First-principles data

triclinic LiTaNb₂O₈ [P1̄] was studied in r2SCAN meta-GGA, where its average volume per atom equals 11.5 Å³/atom. Na2AgCl3 [I4/mmm] was studied in AM05, where its average volume per atom equals 22.2 Å³/atom. Within SevenNet-l3i5 (machine-learned potential), TaCoNi2 [I-4m2] is found to have an average volume per atom of 12.4 Å³/atom. monoclinic Co₂Ni₄CuPt₃ [C2] was studied in EAM (force field), where its average volume per atom equals 11.9 Å³/atom. monoclinic ScNbO₄ (scandium niobate) [C2/m] was studied in MACE-MPA-0 (machine-learned potential), where its average volume per atom equals 14.2 Å³/atom. Within PET-OMAD-S (machine-learned potential), monoclinic Cd₄SeTe₂S [Pm] is found to have an average volume per atom of 30.2 Å³/atom. LaYO3 [P6/mmm] was studied in DFT (PBEsol), where its average volume per atom equals 20.2 Å³/atom. triclinic ordered Sn₀.₂₅Ge₀.₆₂₅Si₀.₁₂₅ [P1] was studied in DFT-LDA, where its average volume per atom equals 25.1 Å³/atom. Within r²SCAN+D3(BJ)-ATM+SOC, Mg2AuAg [Fm-3m] is found to have an average volume per atom of 17.3 Å³/atom. monoclinic AgCdInS₃ [Cm] was studied in HSE06 hybrid DFT, where its average volume per atom equals 25.1 Å³/atom. Ca6SSe3Te2 [C2/m] was studied in HSE06 hybrid DFT, where its average volume per atom equals 27.8 Å³/atom. monoclinic Mn₄Fe₈CoNi [C2] was studied in MEAM (force field), where its average volume per atom equals 11.8 Å³/atom. orthorhombic Ba₂SnBi₂ [Cmc2₁] was studied in HSE06 hybrid DFT, where its average volume per atom equals 40.4 Å³/atom. orthorhombic ordered SnS₀.₅Te₀.₅ [Pmc2₁] was studied in HSE06 hybrid DFT, where its average volume per atom equals 29.8 Å³/atom. Ag5BiTe6 [C2/m] was studied in DFT (PBEsol), where its average volume per atom equals 25.0 Å³/atom. Within PET-OMat-S (machine-learned potential), cubic YRhZn₄ [F4̄3m] is found to have an average volume per atom of 15.9 Å³/atom.